| formula | space group | method | result | experimental value |
|---|---|---|---|---|
| tetragonal strontium ferromolybdate | #87 | r2SCAN+U | density ρ 5.68 g cm⁻³ | density 5714 kg/m³ (tetragonal double perovskite) |
| Mg$_{2}$ZrZn$_{6}$ | P6/mmm, hexagonal | DFT (r2SCAN) | imaginary part of the dielectric constant due to interband transitions at 3 eV 17; imaginary part of the dielectric constant due to interband transitions at 5 eV 5.2 | - |
| La$_{3}$ZnN | P4/mbm, tetragonal | r2SCAN+rVV10 | bare intraband plasma frequency ħω_p 3.65 eV; minimum unscreened plasma energy over polarizations 3.13 eV; position of the lowest plasmon resonance 11.48 eV; plasmonic quality factor −ε$_{1}$/ε$_{2}$ at 633 nm 0.31; solar-weighted absorptance of an optically thick sample 42 %; visible light transmittance of a 10 nm film 32 % | - |
| Tl2Mn(SeO4)2·6H2O | P21/c | r2SCAN+U | principal component of the electric field gradient at the thallium site -3.51 ×10²¹ V/m²; EFG asymmetry parameter η at the Tl site 0.77; principal component of the electric field gradient at the manganese site -2.53 ×10²¹ V/m²; EFG asymmetry parameter η at the Mn site 0.59; absolute value of the nuclear quadrupole coupling constant of manganese 20.2 MHz; position of the highest-frequency peak in the manganese NQR spectrum 5.73 MHz | - |
| C$_{8}$H$_{16}$Cl$_{2}$O$_{4}$Pu | P$\bar{1}$, triclinic | r2SCAN+rVV10 | effective mass of holes at 15° to the c-axis 11 m0; hole effective mass at 25° from the a* axis 26 m0 | - |
| VRhIr$_{4}$ | Cmmm, orthorhombic | DFT (r2SCAN) | R(450 nm) 73 %; R(550 nm) 71 %; R(633 nm) 72 %; R(650 nm) 72 % | - |
| Li4FeO4 | P-1 | r2SCAN+U | distance between the nearest iron and oxygen atoms 1.77 Å; distance between the nearest lithium and oxygen atoms 1.93 Å | - |
| BaCu(SeO$_{4}$)$_{2}$ | P$\bar{1}$, triclinic | DFT (r2SCAN) | second-order elastic constant C$_{45}$ 1.3 GPa; second-order elastic constant C$_{46}$ -0.2 GPa; second-order elastic constant C$_{56}$ -11.5 GPa | - |
| vacancy-ordered double perovskite K$_{2}$TiCl$_{6}$ | - | r2SCAN+rVV10 | energy above hull (E$_{hull}$) 0.0 meV atom⁻¹; cohesive energy 3.78 eV atom⁻¹; density ρ 2.48 g cm⁻³ | density 2.4 g/cm³ (298 K) |
| C$_{18}$H$_{38}$N$_{4}$O$_{8}$ | P$\bar{1}$, triclinic | r2SCAN+rVV10 | energy above hull (E$_{hull}$) 76 meV atom⁻¹; cohesive energy 4.40 eV atom⁻¹; density ρ 1.39 g cm⁻³ | - |
| Ba$_{3}$Ce$_{2}$O$_{6}$ | C2/m, monoclinic | r2SCAN+U | formation enthalpy -3.19 eV atom⁻¹ | - |
| Am$_{2}$(CN$_{2}$)Cl$_{2}$ | C2/m, monoclinic | DFT (r2SCAN) | electron band mass 0.91 m0 | - |
| YNi$_{4}$Ga$_{6}$ | P$\bar{6}$m2, hexagonal | DFT (r2SCAN) | n(Ga 4p) per atom summed over filled states 2.2; gallium 4p band centre (filled states only, Fermi level at zero) -4.09 eV | - |
| Mg$_{2}$MnGa$_{3}$ | Cmcm, orthorhombic | DFT (r2SCAN) | mean Bader charge on magnesium atoms 1.55 e; mean Bader charge on manganese atoms -0.11 e; mean Bader charge on gallium atoms -0.99 e | - |
| NbPdSn | P6$_{3}$/mmc, hexagonal | DFT (r2SCAN) | partial DOS of Nb 4d states at E$_{F}$ per eV and Nb atom 1.86; partial DOS of Pd 4d states at E$_{F}$ per eV and Pd atom 0.33; partial DOS of Sn 5s states at E$_{F}$ per eV and Sn atom 0.018; partial DOS of Sn 5p states at E$_{F}$ per eV and Sn atom 0.19 | - |
| CsRb3Cl4 | Cmmm | r2SCAN+rVV10 | V/N 36.7 Å³/atom | - |